Computed values

Ti2RhGe2 [P4/mbm] was studied in r2SCAN, where its PDOS(E_F) of titanium 3d orbitals per eV per atom of Ti equals 0.93, its PDOS(E_F) of rhodium 4d orbitals per eV per atom of Rh equals 0.46, its PDOS(E_F) of germanium 4s orbitals per eV per atom of Ge equals 0.011 and its PDOS(E_F) of germanium 4p orbitals per eV per atom of Ge equals 0.072.
Ca2RhPt3Ge4 [P-4m2] was studied in r2SCAN, where its PDOS(E_F) of calcium 3d orbitals per eV per atom of Ca equals 0.28, its PDOS(E_F) of rhodium 4d orbitals per eV per atom of Rh equals 0.43, its PDOS(E_F) of platinum 5d orbitals per eV per atom of Pt equals 0.23, its PDOS(E_F) of germanium 4s orbitals per eV per atom of Ge equals 0.047 and its PDOS(E_F) of germanium 4p orbitals per eV per atom of Ge equals 0.33.
Within r2SCAN, CuAgZn [C2/m] is found to have a PDOS(E_F) of copper 3d orbitals per eV per atom of Cu of 0.080, a PDOS(E_F) of silver 4d orbitals per eV per atom of Ag of 0.041 and a PDOS(E_F) of zinc 3d orbitals per eV per atom of Zn of 0.006.
Within r2SCAN, Zr5Zn3In [P63/mcm] is found to have a PDOS(E_F) of zirconium 4d orbitals per eV per atom of Zr of 1.16, a PDOS(E_F) of zinc 3d orbitals per eV per atom of Zn of 0.024, a PDOS(E_F) of indium 5s orbitals per eV per atom of In of 0.023 and a PDOS(E_F) of indium 5p orbitals per eV per atom of In of 0.11.
Within r2SCAN, TmRh2Si2 [I4/mmm] is found to have a PDOS(E_F) of thulium 5d orbitals per eV per atom of Tm of 0.64, a PDOS(E_F) of rhodium 4d orbitals per eV per atom of Rh of 0.39 and a PDOS(E_F) of silicon 3p orbitals per eV per atom of Si of 0.24.
Sc12Pd6Bi [Im-3] was studied in r2SCAN, where its PDOS(E_F) of scandium 3d orbitals per eV per atom of Sc equals 0.57, its PDOS(E_F) of palladium 4d orbitals per eV per atom of Pd equals 0.069, its PDOS(E_F) of bismuth 6s orbitals per eV per atom of Bi equals 0.010 and its PDOS(E_F) of bismuth 6p orbitals per eV per atom of Bi equals 0.13.
MnNiPdAl [F-43m] was studied in r2SCAN, where its PDOS(E_F) of manganese 3d orbitals per eV per atom of Mn equals 0.28, its PDOS(E_F) of nickel 3d orbitals per eV per atom of Ni equals 0.81, its PDOS(E_F) of palladium 4d orbitals per eV per atom of Pd equals 0.30 and its PDOS(E_F) of aluminum 3p orbitals per eV per atom of Al equals 0.44.
Pd2Cu2Ag7 [C2/m] was studied in r2SCAN, where its PDOS(E_F) of palladium 4d orbitals per eV per atom of Pd equals 0.25, its PDOS(E_F) of copper 3d orbitals per eV per atom of Cu equals 0.10 and its PDOS(E_F) of silver 4d orbitals per eV per atom of Ag equals 0.043.